Within r2SCAN+rVV10 with HSE06 band edges, Al on In's site in In7AlP8 (space group F-43m) (site 4a at 0 0 0, in the growth that favours it most) is found to have a formation energy with Fermi level at valence band top (charge 0) of -0.06 eV. Within r2SCAN meta-GGA, the (210) surface of Mg3CdS4 (space group P-43m) (ending in half a plane of Mg over 2 S, from the bulk band edges) is found to have an electron affinity of 3.30 eV.